Computed values

Formula  Symmetry  System  Method  Remark  Formation energy [eV]
Al4N5Sc  Cm, #8  neutral Al vacancy (site 1 of 4), 50-atom cell, from the pure elements  PET-OMat-S+D3(BJ) (machine-learned potential)  -  9.43
LiInRh4O8  F-43m  neutral O vacancy (next to 1 In and 3 Rh), 28-atom cell, from the pure elements  r2SCAN  -  2.80
NaAlSi  P4/nmm  neutral Al-on-Si antisite, 24-atom cell, from the pure elements  LDA  doubtful: it includes the strain energy of another functional's geometry  0.70
Mg3CdSn2O6  Pm  neutral O vacancy (site 4 of 6), 24-atom cell, from the pure elements  rVV10  -  5.07